Relaxed structures from a DFT study of the gas-phase abstraction NbCl5 + GeH3 → NbCl4 + GeH3Cl

They can include metastable forms and fragments. Learned potentials proposed many of the starting structures.

The products' complex (5 Cl, 1 Ge, 3 H and 1 Nb atoms, doublet), relaxed in ωB97X-D3(BJ):
10
pbc="F F F"
Nb -0.581 1.006 1.364
Cl -0.646 3.048 2.381
Cl -1.961 1.51 -0.38
Cl 1.628 1.03 0.729
Cl -0.556 -1.467 0.207
Cl -1.038 -0.251 3.206
Ge 0.641 -1.233 -1.627
H 0.052 -2.306 -2.544
H 2.08 -1.523 -1.222
H 0.381 0.186 -2.114
